Calculated properties

We ran SCAN+rVV10 on LiAlS2 (I-42d) and found that its cell volume per atom is 19.5 A^3/atom.
We ran r2SCAN+D3(BJ) on Re substituting for Mg in MgAl2O4 (Cmcm) (1 in 6) and found that its net spin magnetisation per cell is 1 Bohr magnetons and its maximum site-projected spin moment is 0.621 Bohr magnetons.
We ran TM on the Fe-Os-In compound FeOsIn₆ (Pmn2₁) (remark: doubtful: the gap is so narrow that the bands may be inverted) and found that its CBM effective mass is 0.73 m_e.
When the (10-10) surface of NiCu5 (P-3m1) (4.3 Å film) is calculated with r2SCAN+rVV10, the net magnetization is 0.10 μB/atom.
When a (010)-oriented surface of BaO₃ (barium oxide) (Aea2) (3.6 Å slab) is calculated with HSEsol+SOC, the computed minimum vertical band gap is 3.872 eV.
When a Br-on-O substitution in rhombohedral potassium niobium oxide (substitution level 1/21) is calculated with DFT-r2SCAN, the computed largest eigenvalue gap in the neighborhood of the Fermi level is 2.040 eV and the computed HOMO-LUMO gap is 0.000 eV.
We ran HSE06+D3 on a sheet of H3OBr (R3m) (3 layers) and found that its cleavage energy E_cl is 0.19 J/m².
When ZrSn₂TeSSe₄ (Cm) is calculated with rev-vdW-DF2, the electronic DOS in a window of about ±0.4 eV centered on the Fermi energy is 0.233 states/eV per atom and the formation energy referenced to the Cm phases of ZrSn₂S₂Se₄ and ZrSn₂Te₂Se₄ is 14.24 meV atom⁻¹.
When Ga substituting for Si (site 2 of 3) in SiO2 (C2/m) (1 in 12) is calculated with DSH, the computed largest eigenvalue gap in the neighborhood of the Fermi level is 6.013 eV, the computed HOMO-LUMO gap is 4.625 eV, the net spin magnetisation per cell is 1 Bohr magnetons and the maximum site-projected spin moment is 0.735 Bohr magnetons. In the lab, undoped SiO2 (phase not stated) shows a band gap of 9.0 eV (indirect).
We ran DFT-PBEsol on a (101̄0)-oriented surface of LiTbSe₂ (lithium terbium selenide) (R3̄m) (3.5 Å slab) and found that its maximum site-projected spin moment is 5.829 Bohr magnetons.
We ran rev-vdW-DF2 on a neutral Pd vacancy (11-fold site) in Pd8As2P (P-1) (33-atom cell) and found that its electronic DOS in a window of about ±0.4 eV centered on the Fermi energy is 0.373 states/eV per atom.
We ran r2SCAN+D3(BJ) on a (101̄0)-oriented surface of Sr₂MgS₃ (strontium magnesium sulfide) (P3̄m1) (14.0 Å slab) and found that its specific surface energy is 1.09 J/m².
We ran MACE-MPA-0 (machine-learned potential) on germanium diselenide (GeSe₂) (P4₁2₁2) and found that its cell volume per atom is 28.4 A^3/atom.
We ran optB88-vdW on Pd substituting for Pt (next to 4 Mo and 8 W) in W3Mo3Pt2 (P4mm) (1 in 8) and found that its electronic DOS in a window of about ±0.4 eV centered on the Fermi energy is 0.834 states/eV per atom.
We ran MS0 on a neutral N vacancy (next to 1 Al and 3 Ga) in Ga2AlN2P (P63mc) (36-atom cell, from the pure elements) (remark: doubtful: it includes the strain energy of another functional's geometry) and found that its E_f is 3.76 eV.
We ran DFT-PBEsol on the Cr-Mo-Fe-Rh compound Cr₃MoFe₁₆Rh₄ (P4̄3m) (remark: doubtful) and found that its net magnetization is 0.92 μB/atom.
When a (010)-oriented surface of YAsS (Pnma) (9.4 Å slab) is calculated with DFT-PBEsol (remark: doubtful), the work function φ is 4.52 eV.
We ran PBEsol+DMFT on the Rh-Pt-Cu-Al compound RhPtCuAl (F4̄3m) and found that its max. long-lived d moment (PM state) is 0.046 Bohr magnetons and its max. d-shell μ_inst is 1.121 Bohr magnetons.
We ran optB88-vdW on a (001)-oriented surface of Ca₂RhN₂ (calcium rhodium nitride) (I4/mmm) (12.2 Å slab) and found that its specific surface energy is 1.04 J/m².
We ran rVV10 on a neutral S vacancy (site 1 of 4) in HfSnS2Te2 (P3m1) (36-atom cell, from the pure elements) and found that its E_f is 3.70 eV.
We ran N12 on a neutral Rh vacancy (9-fold site) in Ce₄Rh₁₂Si (cerium rhodium silicide) (Im3̄m) (supercell of 34 atoms) and found that its electronic DOS in a window of about ±0.4 eV centered on the Fermi energy is 1.256 states/eV per atom.
When a Pb-on-Ge substitution in Ag₂CdGeS₄ (Pna2₁) (substitution level 1/4) is calculated with r2SCAN+rVV10, the ΔE_sub is 1.13 eV.
When a (100)-oriented surface of Ni-Ag-Cu compound NiAgCu₂ (I4/mmm) (3.7 Å slab) is calculated with r2SCAN+rVV10, the electronic DOS in a window of about ±0.2 eV centered on the Fermi energy is 0.527 states/eV per atom.
We ran DFT-r2SCAN on a Cd-on-Al substitution in W-Al compound WAl₁₂ (Im3̄) (substitution level 1/24) and found that its a is 7.575 Å, its average nearest-neighbor distance at the 11-coordinate dopant site is 2.878 Å and its relative change in volume per atom is 1.444 %.